Simulation summary

compound  space group  system  method  remark  result
ordered Hf0.5Zr0.5O2  Pc, no. 7  Ta–N complex (Ta_Hf–N_O), ordered alloy, lowest-energy configuration for each charge state  hybrid DFT (HSE06)  not checked against measurements  defect relaxation volume for q = 0 -1.8 Å³; formation energy sensitivity to equibiaxial tensile strain in the (001) plane for the defect with charge 0, ∂E_form/∂ε 40 meV/%; strain derivative of the defect formation energy under uniaxial tension along [100], charge state 0 9 meV/%
zinc-blende GaAs  -  Ag on the Ga site, most stable geometry for each charge state  DD-r²SCAN  -  defect relaxation volume in charge state -1 at E_F = E_VBM 5.7 Å³; relaxation volume in charge state -1 with the Fermi level at the conduction band minimum -12.5 Å³; sensitivity of the defect formation energy to biaxial tensile strain in the (001) plane, charge state -1, electron chemical potential at the VBM -31 meV/%; dE_f/dε for uniaxial stress ∥ [110] (ε > 0 in tension, q = -1, E_F = E_VBM, min. over orientations) -39 meV/%; formation energy change per unit tensile strain under [110] uniaxial stress, highest value over orientations, q = -1, E_F at the valence band maximum 9 meV/%